Calculated properties

At the r2SCAN+rVV10 level, rhombohedral AlSbO3 (space group R-3) shows a magnetic moment of 0.00 μB per atom.
According to r2SCAN+rVV10, SrNH (space group R3m) has a magnetic moment of 0.00 μB per atom.
At the r2SCAN+rVV10 level, rhombohedral Cs3AuTe2 (space group R-3c) shows a magnetic moment of 0.00 μB per atom.
According to r2SCAN+rVV10, RbCu3Cl4 (space group I222) has a magnetic moment of 0.00 μB per atom.
At the DFT-r2SCAN level, Ce3Pt3Sb4 (space group I-43d) shows a magnetic moment of 0.00 μB per atom.
At the DFT-PBEsol level, tetragonal NbAs (space group P4_2mc) shows a magnetic moment of 0.00 μB per atom.
According to DFT-r2SCAN, Ba2NiH6 (space group C2/m) has a magnetic moment of 0.00 μB per atom.
At the DFT-r2SCAN level, tetragonal PtZnSi (space group P4/nmm) shows a magnetic moment of 0.00 μB per atom.
According to DFT-r2SCAN, cubic KZnH3 (space group Pm-3m) has a magnetic moment of 0.00 μB per atom.
According to DFT-r2SCAN, rhombohedral ZrSnN2 (space group R-3m) has a magnetic moment of 0.00 μB per atom.
At the DFT-r2SCAN level, monoclinic Cs2Au2Hg (space group Cm) shows a magnetic moment of 0.00 μB per atom.
At the DFT-PBE level, cubic NbRu2Be (space group Fm-3m) shows a magnetic moment of 0.00 μB per atom.
At the DFT-r2SCAN level, AcSbO4 (space group I41/a) shows a magnetic moment of 0.00 μB per atom.
At the r2SCAN+rVV10 level, tetragonal Cs2AuN3 (space group P4/mbm) shows a magnetic moment of 0.00 μB per atom.
According to DFT-r2SCAN, TlNbWO6 (space group Ima2) has a magnetic moment of 0.00 μB per atom.
According to r2SCAN+rVV10, cubic Hf2NbIn (space group Fm-3m) has a magnetic moment of 0.00 μB per atom.
At the DFT-r2SCAN level, BaTa2Se4 (space group Imm2) shows a magnetic moment of 0.00 μB per atom.
At the r2SCAN+U level, rhombohedral KCrO2 (space group R-3m) shows a magnetic moment of 0.00 μB per atom.
According to DFT-r2SCAN, monoclinic Rb2Ca2Si3O9 (space group Pc) has a magnetic moment of 0.00 μB per atom.
At the DFT-r2SCAN level, ScMoB4 (space group Cmmm) shows a magnetic moment of 0.00 μB per atom.
According to DFT-r2SCAN, MoBeGa2 (space group I4/mmm) has a magnetic moment of 0.00 μB per atom.
According to rev-vdW-DF2, NaMgSb (space group P4/nmm) has a magnetic moment of 0.00 μB per atom.
According to DFT-r2SCAN, LaH3 (space group Fm-3m) has a magnetic moment of 0.00 μB per atom.
At the PBE0 level, tetragonal AgNbMoO6 (space group P-42_1m) shows a magnetic moment of 0.00 μB per atom.
According to DFT-r2SCAN, Ca2PbMoO6 (space group P21) has a magnetic moment of 0.00 μB per atom.
At the DFT-r2SCAN level, orthorhombic Mg3MoN4 (space group Pmn2_1) shows a magnetic moment of 0.00 μB per atom.
At the DFT-r2SCAN level, hexagonal MnFeAs (space group P-62m) shows a magnetic moment of 0.00 μB per atom.
At the r2SCAN+rVV10 level, tetragonal AgZn2GaTe4 (space group P-42m) shows a magnetic moment of 0.00 μB per atom.
At the DFT-r2SCAN level, Li2TlGaS4 (space group I-4) shows a magnetic moment of 0.00 μB per atom.
According to DFT-HSE06, monoclinic Ca3WO6 (space group P2_1/c) has a magnetic moment of 0.00 μB per atom.
According to DFT-r2SCAN, tetragonal LaGa2Al2 (space group I4/mmm) has a magnetic moment of 0.00 μB per atom.
According to DFT-PBEsol, tetragonal Cu2Sb (space group P4/nmm) has a magnetic moment of 0.00 μB per atom.